Computed values

Calculations on Sb2SeS2 (C2/m) with r²SCAN+rVV10 yield an electron effective mass m* of 0.37 m_0.
Calculations on HoRu2Ge2 (I4/mmm) with DFT-r2SCAN yield a nearest-neighbour Ru–Ge distance of 2.42 Å and a nearest-neighbour Ho–Ru distance of 3.23 Å.
Calculations on CaCuO<sub>4</sub>Pt (C2/c, #15) with DFT-r2SCAN yield a shear modulus G of 46.0 GPa, an elastic modulus of 123 GPa, a Poisson's ratio ν of 0.34, a density ρ of 7.28 g/cc, a bulk modulus B of 120 GPa and a universal elastic anisotropy index of 1.1.
With r²SCAN+rVV10, we obtain for Cl<sub>2</sub>I<sub>3</sub>Na<sub>2</sub>Rb<sub>3</sub> (I4/mmm, #139) a nearest-neighbour Na–Cl distance of 2.68 Å, a nearest-neighbour Rb–Cl distance of 3.18 Å and a nearest-neighbour Rb–I distance of 3.56 Å.
Calculations on Cu<sub>2</sub>SiTe<sub>3</sub> (Cc, #9) with r²SCAN+rVV10 yield a 46 component of the elastic stiffness tensor in Voigt notation of -9.0 GPa.
Calculations on Pd<sub>2</sub>SSe<sub>3</sub> (C2/m, #12) with r²SCAN+rVV10 yield a palladium 4d occupation number per atom of 8.7, a DOS-weighted average of E − E<sub>F</sub> over occupied Pd 4d states of -4.10 eV, a selenium 4p occupation number per atom of 4.2, a DOS-weighted average of E − E<sub>F</sub> over occupied Se 4p states of -3.63 eV, a sulfur 3p occupation number per atom of 4.4 and a DOS-weighted average of E − E<sub>F</sub> over occupied S 3p states of -3.62 eV.
Calculations on Al<sub>2</sub>FeRh (I4/mmm, #139) with DFT-r2SCAN yield an unscreened plasma frequency of 3.79 eV, a Fermi-surface rms average of v<sub>F</sub> of 5.61 ×10⁵ m/s, a ρλ of 21.1 ×10⁻¹⁶ Ω m², an ω<sub>p</sub>,min of 3.58 eV, a Drude plasma energy (maximum over directions) of 3.88 eV and a ρλ product along the best axis of 20.3 ×10⁻¹⁶ Ω m².
With DFT-r2SCAN, we obtain for AlNa<sub>4</sub>S<sub>8</sub>Sc<sub>3</sub> (R-3m, #166) a volume of 20 Å3/atom.
Calculations on GeHf<sub>5</sub>Sn<sub>3</sub> (P6<sub>3</sub>/mcm, #193) with DFT-r2SCAN yield an orbital-resolved DOS at E<sub>F</sub> for Hf 5d (eV⁻¹ per Hf atom) of 0.59, an orbital-resolved DOS at E<sub>F</sub> for Sn 5s (eV⁻¹ per Sn atom) of 0.010, an orbital-resolved DOS at E<sub>F</sub> for Sn 5p (eV⁻¹ per Sn atom) of 0.098, an orbital-resolved DOS at E<sub>F</sub> for Ge 4s (eV⁻¹ per Ge atom) of 0.008 and an orbital-resolved DOS at E<sub>F</sub> for Ge 4p (eV⁻¹ per Ge atom) of 0.19.
With DFT-r2SCAN, we obtain for Ba<sub>2</sub>CuGa<sub>3</sub>Pd<sub>4</sub> (P-4m2, #115) a shear modulus G of 18.3 GPa, an elastic modulus of 50.8 GPa, a Poisson's ratio ν of 0.39, a density ρ of 7.74 g/cc, a bulk modulus B of 77.2 GPa and a universal elastic anisotropy index of 0.97.
Calculations on C<sub>14</sub>H<sub>13</sub>BClF<sub>2</sub>N<sub>3</sub>O (P-1, #2) with r²SCAN+rVV10 yield a Bader volume averaged over C sites of 9.4 Å^3, a Bader volume averaged over H sites of 6.1 Å^3, a Bader volume averaged over B sites of 1.1 Å^3, a Bader volume averaged over O sites of 15.0 Å^3, a Bader volume averaged over N sites of 13.0 Å^3 and a Bader volume averaged over Cl sites of 28.4 Å^3.
Calculations on CuMg<sub>30</sub>O<sub>32</sub>Y (P4/mmm, #123) with r²SCAN shifted to the HSE06 gap yield a long-wavelength refractive index of 1.69, an ε<sub>∞</sub> of 2.87, an index of refraction n for 589 nm light of 1.71, an optical anisotropy Δn in the long-wavelength limit of 0.001, a 589 nm birefringence of 0.001 and a V<sub>d</sub> of 67.
With DFT-r2SCAN, we obtain for Y2Pd3PtIn2 (P3m1) a DOS at E<sub>F</sub> of 0.58 per eV per atom.
With DFT-HSE06, we obtain for C<sub>9</sub>H<sub>14</sub>N<sub>4</sub>O<sub>4</sub> (P2<sub>1</sub>, #4) a computed direct band gap of 4.66 eV and a computed band gap including spin-orbit coupling of 4.61 eV.
With r²SCAN+U, we obtain for MnO<sub>3</sub>W (R-3, #148) a first-order pressure coefficient of the electronic gap of -13.4 meV/GPa, a computed hydrostatic deformation potential of the gap (dE_g/dlnV) of 2.17 eV, a computed dE_g^dir/d ln V of 2.16 eV, a slope of ln(magnetic moment) vs. ln(volume) of 0.23 and a bulk modulus B of 161 GPa.
With DFT-r2SCAN, we obtain for HoGG garnet a nearest-neighbour Ga–O distance of 1.84 Å and a nearest-neighbour Ho–O distance of 2.33 Å.
Calculations on Hf<sub>2</sub>Nd<sub>2</sub>O<sub>5</sub>S<sub>2</sub> (I4/mmm, #139) with r²SCAN shifted to the HSE06 gap (remark: 4f levels left out) yield a lowest photon energy with direct absorption coefficient α<sub>dir</sub> ≥ 1 μm⁻¹ of 3.82 eV, a computed optical absorption onset relative to E<sub>g</sub> of 0.47 eV, a lowest photon energy with direct absorption coefficient α<sub>dir</sub> ≥ 10 μm⁻¹ of 5.08 eV, a linear absorption coefficient (direct transitions, 589 nm) of 0.00 per μm and an ideal solar conversion efficiency of a 0.5 micron thick PV cell without phonon-assisted absorption of 0.2 %.
With DFT-r2SCAN, we obtain for the 99Ru Mössbauer spectrum of CMgNi<sub>2</sub>Ru (P4/mmm, #123) a Ru Mössbauer isomer shift with respect to ruthenium metal of -0.38 mm/s, a ruthenium nuclear quadrupole coupling e²Qq of -0.51 mm/s, a principal EFG component V<sub>zz</sub> at the Ru site of -6.60 ×10²¹ V/m² and an asymmetry parameter of the electric field gradient at Ru of 0.00.
With r²SCAN+rVV10 shifted to the HSE06 gap, we obtain for Br<sub>6</sub>CsLaRb<sub>2</sub> (P2<sub>1</sub>/c, #14) a 589 nm refractive index for polarization 14° off the c-axis of 1.69, a n(589 nm) at 18° from the a axis of 1.70 and a refractive index at 589 nm for light polarized along b of 1.70.
With DFT-r2SCAN, we obtain for PdPtZn<sub>2</sub> (P4/mmm, #123) a principal EFG component V<sub>zz</sub> at the Pd site of 6.86 ×10²¹ V/m², an asymmetry parameter of the electric field gradient at Pd of 0.00, a magnitude of C<sub>Q</sub>(Pd) of 110 MHz, a highest nuclear quadrupole resonance frequency of palladium of 32.9 MHz, a principal EFG component V<sub>zz</sub> at the Zn site of 2.45 ×10²¹ V/m² and an asymmetry parameter of the electric field gradient at Zn of 0.78.
Calculations on Al<sub>3</sub>Au<sub>4</sub>Ca<sub>2</sub>Ge (P-4m2, #115) with DFT-r2SCAN yield an ε<sub>2</sub>^inter(3 eV) of 5.4 and an ε<sub>2</sub>^inter(5 eV) of 5.5.
With DFT-r2SCAN, we obtain for Mg<sub>4</sub>O<sub>12</sub>Sb<sub>2</sub>Zn<sub>3</sub> (C2/c, #15) a zinc 3d occupation number per atom of 9.9, a normalized first moment of the occupied Zn 3d projected density of states about the VBM of -4.19 eV, an antimony 5s occupation number per atom of 0.7, a normalized first moment of the occupied Sb 5s projected density of states about the VBM of -8.24 eV, an antimony 5p occupation number per atom of 1.1 and a normalized first moment of the occupied Sb 5p projected density of states about the VBM of -4.93 eV.
With DFT-r2SCAN, we obtain for Co<sub>13</sub>Cr<sub>3</sub> (Amm2, #38) a ΔH<sub>f</sub> of 0.1 eV atom⁻¹.
With DFT-r2SCAN, we obtain for Au<sub>4</sub>HfPd<sub>2</sub> (C2/m, #12) a hafnium 5d occupation number per atom of 2.9, a DOS-weighted average of E − E<sub>F</sub> over occupied Hf 5d states of -3.28 eV, a palladium 4d occupation number per atom of 9.4, a DOS-weighted average of E − E<sub>F</sub> over occupied Pd 4d states of -2.70 eV, a gold 5d occupation number per atom of 9.7 and a DOS-weighted average of E − E<sub>F</sub> over occupied Au 5d states of -4.61 eV.